Mo1 Re1 S2 Se2 (P-6m2), (0001) biaxial strain, ε = +0.5% by rev-vdW-DF2 -> density of electronic states g(E) within roughly 0.2 eV on either side of the Fermi level 0.429 states/eV per atom, strain energy 0.551 meV per atom, average in-plane normal stress (+ tensile, − compressive) 0.814 GPa
hafnium niobium selenide HfNbSe4 (P2/m), under 3 GPa by AM05 -> density of electronic states g(E) within roughly 0.2 eV on either side of the Fermi level 0.420 states/eV per atom